RPBE//rev-vdW-DF2 run on NH3 adsorbed on Mo(110) precovered with 1.1 C6H6 per nm², 1.75 nm² cell (remark: the same calculation in rev-vdW-DF2 missed its lab check on clean surfaces; the clean surface's cell may differ in width) finished: change in adsorption energy from the clean surface (positive if weaker) = 0.11 eV
r²SCAN run on O vacancy capturing one H in amorphous In-Zn-O (In:Zn = 2:1), charge 0, with H bonded to In at 1.87 Å, In at 2.11 Å, and 2.40 Å from the nearest O (remark: a learned potential made the glass) finished: Bader charge of H = -0.47 e
HSE06 (partly with r2SCAN force constants) + T-matrix and Boltzmann transport run on 4H-silicon carbide, lithium at the silicon position (Li_Si), 4H polytype, quasi-cubic (k) Si site, charge -3, no free-carrier scattering, 1e20 defects/cm³ (remark: the same calculation in r2SCAN missed its lab check on dopants that give free carriers) finished: mean phonon-defect scattering rate from the mass change alone (2 THz) = 0.039 ns⁻¹, mean phonon-defect scattering rate from the mass change alone (3 THz) = 0.19 ns⁻¹, mean phonon-defect scattering rate from the mass change alone (4 THz) = 0.58 ns⁻¹, mean phonon-defect scattering rate from the mass change alone (6 THz) = 2.7 ns⁻¹, mean phonon-defect scattering rate from the mass change alone (8 THz) = 10 ns⁻¹, mean phonon-defect scattering rate from the mass change alone (12 THz) = 64 ns⁻¹
r2SCAN ΔSCF on r2SCAN+rVV10 geometries run on amorphous Al2O3 bearing 7.2 OH groups per square nanometer, Si atom (bonded to C and 3 Cl, and to O of the surface) of intact adsorbed SiMeCl3, coverage 0.90 per nm² (remark: not checked against measurements; one small patch, and a learned potential made the glass; the surface is metastable, as it has a lower form; at best metastable, as a reacted form is lower; a bond of the surface opens) finished: core-level Si 2p3/2 binding-energy shift (relative to Si bonded to C and 3 Cl in gaseous SiMeCl3) = -1.34 eV, initial-state part of the Si 2p3/2 shift (relative to Si bonded to C and 3 Cl in gaseous SiMeCl3) = -0.42 eV, final-state (screening) part of the Si 2p3/2 shift (relative to Si bonded to C and 3 Cl in gaseous SiMeCl3) = -0.92 eV
rev-vdW-DF2 run on In_Si in free-standing monolayer MoSi2N4 (remark: an unsure charge correction; such values missed their lab check) finished: transition level above valence band (-1/-2) = 2.36 eV, transition level below conduction band (-1/-2) = -0.59 eV, transition level relative to the vacuum level (-1/-2) = -3.22 eV
r²SCAN run on InGaZnO4 in a low-density amorphous state at 5.24 g/cm³, O atom (bonded to 2 In and 2 Zn; 3.88 Å from the defect) at interstitial H (charge -1; as a hydroxyl; nearest metals Zn at 2.7 Å, In at 2.7 Å, Ga at 3.0 Å, Ga at 3.1 Å and In at 3.2 Å) (remark: such values missed their lab check; a learned potential made the glass; metals trap two of the electrons, and in HSE06 such forms are almost never as stable as charge +1; includes a lasting rearrangement of the glass) finished: quadrupole coupling C_Q of ¹⁷O = -3.37 MHz, field-gradient asymmetry η = 0.55
r2SCAN+rVV10 run on Si(100)-(2×1), with one H on each dimer atom, etch step (*Si)2(*SiH)Si(OH) + H2O(g) → (*Si)(*SiH)Si(OH)2 + *SiH (H2O breaking the Si-Si back bond), 1.18 nm² cell (remark: not checked against measurements) finished: adsorption energy before reaction (negative if bound) = -0.51 eV, reaction energy (from the separated reactants to the product) = -0.37 eV, reaction energy (from the separated reactants to the product, at the best site found) = -0.43 eV
rev-vdW-DF2 run on bare Ag(111), ordered monolayer of the thiol C6H6S (R-SH → RS* + ½ H2, R = phenyl) (remark: not checked against measurements; without the metal adatoms that real thiolates bind; a small difference, which magnifies errors) finished: reaction energy per added molecule (on going from 3.47 to 3.97 per nm², negative if favourable) = -0.9 eV, reaction energy per added molecule (on going from 3.97 to 4.63 per nm², negative if favourable) = -1.0 eV
LAK on r2SCAN geometries run on amorphous In-Ga-Zn-O (In:Ga:Zn = 1:1:2), O atom (bonded to 1 In, 1 Ga and 2 Zn at 1.94 to 2.14 Å), defect-free, quenched sample 5 (remark: such values missed their lab check; a learned potential made the glass) finished: quadrupole coupling C_Q of ¹⁷O = 2.72 MHz
r2SCAN ΔSCF on HSE06 geometries run on SiO2 on Si(001) under 1.5% biaxial tension, Si atom (bonded to 4 O at 1.62 to 1.63 Å; 5.8 Å into the amorphous SiO2 from the interface) in a stack (remark: atoms' shifts narrowly missed their lab check; one small model of the interface; the frozen core made Si's shifts 12% too large in test molecules; includes this model's interface dipole) finished: core-level Si 2p binding-energy shift (relative to the mean line inside the Si) = 4.26 eV
HSE run on wurtzite GaN (P63mc), interstitial Co, charge +2, spin 3/2, about C3v symmetry, nucleus: N with 4 Ga at 1.98 to 2.00 Å, 2.41 Å from the atom with the most spin, mean of 3 alike finished: net p spin on the atom (in its PAW sphere) = 0.033 electrons
GGA-PBEsol run on Be-substituted wurtzite ZnO (8.33% cation-site substitution), (0001) film at -2% biaxial strain, one quasi-random Zn44Be4O48 cell (remark: not checked against measurements) finished: static permittivity perpendicular to c (at fixed strain) = 9.31, static permittivity along c (at fixed strain) = 10.10